Simulation summary

bare (110)-oriented tungsten surface, Cl atom (in BCl; bonded to B) of reacted BCl3 (split into BCl (on W) and 2 × Cl (on W)), surface coverage 0.88 nm⁻² | PBEsol ΔSCF on r2SCAN+rVV10 geometries (remark: not checked against measurements; other products may be lower) | BE(Cl 2p3/2) + Φ(adsorbate-free surface) − BE(Cl 2p3/2, Cl bonded to B in BCl3 gas) -3.44 eV
bare Mo(110), Cl atom (bonded to 3 Mo of the surface) of the adsorbed product of the step HfCl4 → HfCl3* + Cl*, coverage 0.89 per nm² | r2SCAN ΔSCF on r2SCAN+rVV10 geometries (remark: not checked against measurements; the product may have lower forms) | BE(Cl 2p3/2) + Φ(adsorbate-free surface) − BE(Cl 2p3/2, Cl bonded to Hf in HfCl4 gas) -2.11 eV | initial-state component of the Cl 2p3/2 binding energy shift with respect to Cl bound to Hf in gaseous HfCl4, vacuum-referenced by adding the adsorbate-free surface's work function 0.85 eV | Cl 2p3/2 core-level shift minus its initial-state part, both relative to Cl bonded to Hf in gas-phase HfCl4 and with the adsorbate-free surface work function added -2.96 eV
bare α-Al2O3(0001), Cl atom (bonded to Al of the surface) of reacted Cl2 (split into Cl (on O) and Cl (on Al)), coverage 0.73 per nm² | r2SCAN ΔSCF on r2SCAN+rVV10 geometries (remark: not checked against measurements; other products may be lower) | Cl 2p3/2 core-level shift (CLS) from Cl bonded to Cl in the free Cl2 molecule -5.14 eV | initial-state Cl 2p3/2 CLS vs Cl bonded to Cl in Cl2(g) -4.02 eV | Cl 2p3/2 final-state shift with respect to Cl bound to Cl in gas-phase Cl2 -1.12 eV
β-Si3N4(0001) slab terminated by 6.0 NH2 and 6.0 NH per square nanometer of surface, Cl atom (bonded to Si; accepting an H bond from N; one of 2 alike) of intact adsorbed SiCl4, surface coverage 0.67 nm⁻² | PBEsol ΔSCF on r2SCAN+rVV10 geometries (remark: not checked against measurements) | ΔEB(Cl 2p3/2) relative to Si-bonded Cl in SiCl4 gas -3.98 eV
dried a-SiO2 with strained, exposed Si atoms and 1.4 free OH groups per nm², Cl atom (in Cl3Hf; bonded to Hf; one of 3 alike) of the adsorbed product of the step O-H* + HfCl4 → O-HfCl3* + HCl, surface coverage 0.69 nm⁻² | r2SCAN ΔSCF on r2SCAN+rVV10 geometries (remark: not checked against measurements; one small patch, and a learned potential made the glass; the surface is metastable, as it has a lower form; the product may have lower forms) | ΔEB(Cl 2p3/2) relative to Hf-bonded Cl in HfCl4 gas -0.77 eV | Cl 2p3/2 BE shift, initial-state part (reference: Cl bonded to Hf in gas-phase HfCl4) -0.24 eV | electronic relaxation part of the chlorine 2p3/2 XPS shift, referenced to Cl attached to Hf in HfCl4 vapour -0.53 eV
Ru(0001), with a quarter layer of O in hcp hollows (2×2), Cl atom (bonded to Si; one of 3 alike) of intact adsorbed SiCl4, coverage 0.99 per nm² | PBEsol ΔSCF on r2SCAN+rVV10 geometries (remark: not checked against measurements; at best metastable, as a reacted form is lower) | BE(Cl 2p3/2) + Φ(adsorbate-free surface) − BE(Cl 2p3/2, Cl bonded to Si in SiCl4 gas) -1.13 eV
a-HfO2 functionalized with OH at 6.7 groups/nm², Cl atom (bonded to Mo; one of 2 alike) of intact adsorbed MoOCl4, surface coverage 0.84 nm⁻² | PBEsol ΔSCF on r2SCAN+rVV10 geometries (remark: not checked against measurements; one small patch, and a learned potential made the glass; at best metastable, as a reacted form is lower; a bond of the surface opens; less sure, as electrons probably drifted into a level that the hole pulls down) | ΔEB(Cl 2p3/2) relative to Mo-bonded Cl in MoOCl4 gas -2.55 eV
clean NiSi(010) slab (Miller indices referred to the Pnma cell with b shortest), Cl atom (bonded to Si of the surface) of reacted TiCl4 (split into Cl3Ti (on Ni and Si) and Cl (on Si)), surface coverage 0.89 nm⁻² | r2SCAN ΔSCF on r2SCAN+rVV10 geometries (remark: not checked against measurements; the thin slab distorts; the surface is metastable, as it has a lower form; other products may be lower) | BE(Cl 2p3/2) + Φ(adsorbate-free surface) − BE(Cl 2p3/2, Cl bonded to Ti in TiCl4 gas) -2.91 eV | initial-state component of the Cl 2p3/2 binding energy shift with respect to Cl bound to Ti in gaseous TiCl4, vacuum-referenced by adding the adsorbate-free surface's work function -0.82 eV | Cl 2p3/2 core-level shift minus its initial-state part, both relative to Cl bonded to Ti in gas-phase TiCl4 and with the adsorbate-free surface work function added -2.09 eV
Si(100)-(2×1), with one H on each dimer atom, Cl atom (bonded to Al; one of 3 alike) of intact adsorbed AlCl3, coverage 0.85 per nm² | r2SCAN ΔSCF on r2SCAN+rVV10 geometries (remark: not checked against measurements) | ΔEB(Cl 2p3/2) relative to Al-bonded Cl in AlCl3 gas -2.51 eV | Cl 2p3/2 BE shift, initial-state part (reference: Cl bonded to Al in gas-phase AlCl3) -0.79 eV | electronic relaxation part of the chlorine 2p3/2 XPS shift, referenced to Cl attached to Al in AlCl3 vapour -1.72 eV
hydroxylated monoclinic ZrO2(-111), with 4.5 bridging OH per nm², Cl atom (bonded to Zr of the surface; accepting an H bond from O) of reacted SiHCl3 (split into Cl2HSi (on O and Zr) and Cl (on Zr)), coverage 0.75 per nm² | r2SCAN ΔSCF on r2SCAN+rVV10 geometries (remark: not checked against measurements; other products may be lower) | ΔEB(Cl 2p3/2) relative to Si-bonded Cl in SiHCl3 gas -3.51 eV | Cl 2p3/2 BE shift, initial-state part (reference: Cl bonded to Si in gas-phase SiHCl3) -1.67 eV | electronic relaxation part of the chlorine 2p3/2 XPS shift, referenced to Cl attached to Si in SiHCl3 vapour -1.84 eV
pristine RuAl(110), Cl atom (in Cl2Si; bonded to Si; one of 2 alike) of reacted Si2Cl6 (split into Cl3Si2 (on Ru) and 3 × Cl (on Al and Ru)), surface coverage 1.00 nm⁻² | r2SCAN ΔSCF on r2SCAN+rVV10 geometries (remark: not checked against measurements; other products may be lower) | BE(Cl 2p3/2) + Φ(adsorbate-free surface) − BE(Cl 2p3/2, Cl bonded to Si in Si2Cl6 gas) -2.98 eV | initial-state component of the Cl 2p3/2 binding energy shift with respect to Cl bound to Si in gaseous Si2Cl6, vacuum-referenced by adding the adsorbate-free surface's work function -0.83 eV | Cl 2p3/2 core-level shift minus its initial-state part, both relative to Cl bonded to Si in gas-phase Si2Cl6 and with the adsorbate-free surface work function added -2.15 eV
bare (0001)-oriented cobalt surface, Cl atom (in ClMoO2; bonded to Mo, and to Co of the surface) of reacted MoO2Cl2 (split into ClMoO2 (on Co) and Cl (on Co)), surface coverage 1.19 nm⁻² | PBEsol ΔSCF on r2SCAN+rVV10 geometries (remark: not checked against measurements; other products may be lower) | BE(Cl 2p3/2) + Φ(adsorbate-free surface) − BE(Cl 2p3/2, Cl bonded to Mo in MoO2Cl2 gas) -2.63 eV
bare Cu(111), Cl atom (bonded to Si; one of 2 alike) of intact adsorbed SiH2Cl2, coverage 1.14 per nm² | RPBE ΔSCF on r2SCAN+rVV10 geometries (remark: not checked against measurements) | BE(Cl 2p3/2) + Φ(adsorbate-free surface) − BE(Cl 2p3/2, Cl bonded to Si in SiH2Cl2 gas) -2.54 eV
p(2×2)-O/Ir(111) (0.25 ML, fcc hollow), Cl atom (bonded to Al, and to Ir of the surface) of intact adsorbed AlCl3, surface coverage 0.98 nm⁻² | RPBE ΔSCF on r2SCAN+rVV10 geometries (remark: not checked against measurements) | BE(Cl 2p3/2) + Φ(adsorbate-free surface) − BE(Cl 2p3/2, Cl bonded to Al in AlCl3 gas) -2.30 eV
a-InGaZnO4 functionalized with OH at 6.9 groups/nm², Cl atom (in Cl3Si; bonded to Si; one of 3 alike) of reacted SiCl4 (split into Cl3Si (on O) and Cl (on Ga)), surface coverage 0.86 nm⁻² | r2SCAN ΔSCF on r2SCAN+rVV10 geometries (remark: not checked against measurements; one small patch, and a learned potential made the glass; the surface is metastable, as it has a lower form; other products may be lower) | ΔEB(Cl 2p3/2) relative to Si-bonded Cl in SiCl4 gas -1.48 eV | Cl 2p3/2 BE shift, initial-state part (reference: Cl bonded to Si in gas-phase SiCl4) -0.32 eV | electronic relaxation part of the chlorine 2p3/2 XPS shift, referenced to Cl attached to Si in SiCl4 vapour -1.16 eV
pristine InP(110), Cl atom (bonded to In of the surface) of reacted Cl2 (split into Cl (on In) and Cl (on P)), surface coverage 0.68 nm⁻² | r2SCAN ΔSCF on r2SCAN+rVV10 geometries (remark: not checked against measurements; other products may be lower) | Cl 2p3/2 core-level shift (CLS) from Cl bonded to Cl in the free Cl2 molecule -5.40 eV | initial-state Cl 2p3/2 CLS vs Cl bonded to Cl in Cl2(g) -2.85 eV | Cl 2p3/2 final-state shift with respect to Cl bound to Cl in gas-phase Cl2 -2.55 eV